{"formula": "Mo segregated at the fcc Rh Σ5 (310)[001] symmetric tilt GB", "case": "substitutional (Rh replaced), solute loading 4.38 atoms per nm²", "xc": "PBEsol + Landauer transport", "remark": "the same calculation in r2SCAN missed its lab check on pure metals' clean boundaries; may not be converged", "excess specific resistance relative to the clean boundary [fΩ m²]": 0.127, "specific resistance [fΩ m²]": 0.670, "1 − T̄ (T̄ = mean electron transmission probability) [%]": 61.1, "Landauer G/A [×10¹⁵ S/m²]": 0.9126}
{"formula": "H in an interstitial site of the Σ3 (111)[11̄0] symmetric tilt boundary of CsCl-type RuAl", "case": "with 1.62 solute atoms per square nanometre", "xc": "r2SCAN + Landauer transport", "remark": "this method missed its lab check on pure metals' clean boundaries; may not be converged", "excess specific resistance relative to the clean boundary [fΩ m²]": 0.060, "specific resistance [fΩ m²]": 1.56, "1 − T̄ (T̄ = mean electron transmission probability) [%]": 68.4, "Landauer G/A [×10¹⁵ S/m²]": 0.4387}